Compound, Space group, Case, Functional, Remark, Result
orthorhombic La2Pt6AlSi, Pmmn, -, DFT (r2SCAN), -, mean Bader basin volume (La) 20.6 Å³; mean Bader basin volume (Pt) 23.5 Å³; mean Bader basin volume (Al) 6.2 Å³; mean Bader basin volume (Si) 10.4 Å³
Sc6CuIn2, P-62m, -, DFT (r2SCAN), -, states at the Fermi level 0.59 per eV per atom
trigonal Pu2H2I3Br, P3m1, -, r2SCAN+rVV10, -, mean Bader charge (Pu) 1.74 e; mean Bader charge (H) -0.58 e; mean Bader charge (I) -0.56 e; mean Bader charge (Br) -0.65 e
VCrB, Pnma, -, DFT (r2SCAN), -, "electrons per atom (filled shells, V 3d) 3.8; band centre from the Fermi level (filled shells, V 3d) -2.35 eV; electrons per atom (filled shells, Cr 3d) 5.1; band centre from the Fermi level (filled shells, Cr 3d) -2.60 eV; electrons per atom (filled shells, B 2p) 2.7; band centre from the Fermi level (filled shells, B 2p) -3.62 eV"
monoclinic Cs7Co4F15, P21/c, -, hybrid DFT (HSE06), -, computed band gap 5.0 eV
InAlN2, I-42d, -, DFT (r2SCAN), -, mean Bader charge (In) 1.52 e; mean Bader charge (Al) 2.48 e; mean Bader charge (N) -2.00 e
MgNi5, Cmmm, -, DFT (r2SCAN), -, magnetisation 0.47 T; spin polarisation at Fermi level -65 %
orthorhombic NbCoNiPt, Pmmm, -, DFT (r2SCAN), -, plasma frequency 3.00 eV; rms Fermi velocity 4.05 ×10⁵ m/s; resistivity times mean free path 26.2 ×10⁻¹⁶ Ω m²; lowest plasma frequency 2.84 eV; highest plasma frequency 3.10 eV; resistivity times mean free path along best axis 25.6 ×10⁻¹⁶ Ω m²
monoclinic Ba2Pt2InSn3, Cm, -, DFT (r2SCAN), -, mean Bader charge (Ba) 1.25 e; mean Bader charge (Pt) -1.38 e; mean Bader charge (In) 0.10 e; mean Bader charge (Sn) 0.05 e
Sc5AgZn4, P4/mmm, -, DFT (r2SCAN), -, reflectance (450 nm) 45 %; reflectance (550 nm) 46 %; reflectance (633 nm) 48 %; reflectance (650 nm) 49 %
triclinic C13H14BrNO3S, P-1, -, r2SCAN+rVV10, -, electron mass (at 17° from a) 1.8 m_e; electron mass (at 18° from the normal to the ac plane) 4.9 m_e; electron mass (normal to the ab plane) 47 m_e
tetragonal Pd2MnAl, P4/mmm, -, DFT (r2SCAN), -, absorption of a small sphere in water (400 to 700 nm) 15 μm²/μm³; absorption of a small sphere in water (700 to 1350 nm) 5.2 μm²/μm³
tetragonal Nb2VIr9, P4/mmm, -, DFT (r2SCAN), -, "electrons per atom (filled shells, Nb 4d) 4.1; band centre from the Fermi level (filled shells, Nb 4d) -3.86 eV; electrons per atom (filled shells, V 3d) 3.8; band centre from the Fermi level (filled shells, V 3d) -2.74 eV; electrons per atom (filled shells, Ir 5d) 7.9; band centre from the Fermi level (filled shells, Ir 5d) -3.70 eV"
cubic Ca2AgGe, Fm-3m, -, DFT (r2SCAN), elastically unstable, density 4.52 g/cm³
monoclinic SrSn5Cl12, C2/m, -, r2SCAN+rVV10, -, formation energy -1.4 eV/atom
orthorhombic C5H5AuClOP, Fdd2, -, r2SCAN+rVV10, -, "electrons per atom (filled shells, P 3p) 3.0; band centre from the valence band top (filled shells, P 3p) -3.51 eV; electrons per atom (filled shells, O 2p) 4.6; band centre from the valence band top (filled shells, O 2p) -5.12 eV; electrons per atom (filled shells, Cl 3p) 5.5; band centre from the valence band top (filled shells, Cl 3p) -2.26 eV"
tetragonal Ti5Ta2Co2Zn, P4/mbm, -, DFT (r2SCAN), -, nearest neighbours (Ti–Co) 2.36 Å; nearest neighbours (Ti–Zn) 2.67 Å; nearest neighbours (Ta–Co) 2.83 Å
Ba2InF7, P21/c, -, DFT (r2SCAN), -, nearest neighbours (In–F) 2.11 Å; nearest neighbours (Ba–F) 2.58 Å
hexagonal Zr2V3Si, P63/mmc, -, DFT (r2SCAN), -, "electrons per atom (filled shells, Zr 4d) 3.1; band centre from the Fermi level (filled shells, Zr 4d) -1.50 eV; electrons per atom (filled shells, V 3d) 3.9; band centre from the Fermi level (filled shells, V 3d) -1.29 eV; electrons per atom (filled shells, Si 3p) 3.2; band centre from the Fermi level (filled shells, Si 3p) -3.14 eV"
monoclinic Bi4Sb2S9, C2/c, -, r2SCAN+rVV10, -, field gradient Vzz (Sb) -18.8 ×10²¹ V/m²; field gradient's asymmetry (Sb) 0.30; quadrupole coupling size (Sb) 246 MHz; highest NQR line (Sb) 72.6 MHz
Ba7Sn3O2, Cmmm, 119Sn Mössbauer spectrum, DFT (r2SCAN), -, mean isomer shift against CaSnO3 or SnO2 2.01 mm/s
hexagonal SmPtSn, P-62m, 119Sn Mössbauer effect, DFT (r2SCAN), -, isomer shift against CaSnO3 or SnO2 (Sn) 1.69 mm/s; quadrupole splitting (Sn) -0.65 mm/s; field gradient Vzz (Sn) 7.67 ×10²¹ V/m²; field gradient's asymmetry (Sn) 0.40
tetragonal Mn2N, P42/mnm, -, DFT (r2SCAN), -, interband ε2 (0.5 eV) 8.8; interband ε2 (0.75 eV) 9.1; interband ε2 (1 eV) 17; interband ε2 (1.25 eV) 21; interband ε2 (1.5 eV) 17; interband ε2 (2 eV) 18
monoclinic Sc2AuSn, P21/m, -, DFT (r2SCAN), -, states at Fermi level with spin-orbit coupling 0.72 per eV per atom
trigonal V4Sn2CN, P-3m1, -, DFT (r2SCAN), -, colour CIELAB (L*) 75; colour CIELAB (a*) 0.00; colour CIELAB (b*) 3; colour CIELAB (C*) 3
monoclinic CsCaAsO4, P21/m, -, DFT (r2SCAN), -, nearest neighbours (As–O) 1.69 Å; nearest neighbours (Ca–O) 2.35 Å; nearest neighbours (Cs–O) 2.93 Å
monoclinic Tl3AgU2Te6, C2/m, -, r2SCAN+rVV10, -, site moments (U) 2.22 μB
LiZn2V3O8, C2/c, -, r2SCAN+U, -, computed band gap 0.8 eV
hexagonal Zr6FeGe2, P-62m, -, DFT (r2SCAN), -, states at the Fermi level per eV per atom of its element (Zr 4d) 0.94; states at the Fermi level per eV per atom of its element (Fe 3d) 0.73; states at the Fermi level per eV per atom of its element (Ge 4s) 0.011; states at the Fermi level per eV per atom of its element (Ge 4p) 0.14
orthorhombic K2PdICl3, Amm2, -, hybrid DFT (HSE06), -, computed least direct gap 1.81 eV; computed band gap with spin-orbit coupling 1.71 eV; computed least direct gap with spin-orbit coupling 1.77 eV
trigonal RbTlIrF6, P-31c, -, DFT (r2SCAN), -, largest spin moment within a sphere 0.51 μB
trigonal BaGeTeO6, P312, -, DFT (r2SCAN), -, volume 15 Å³/atom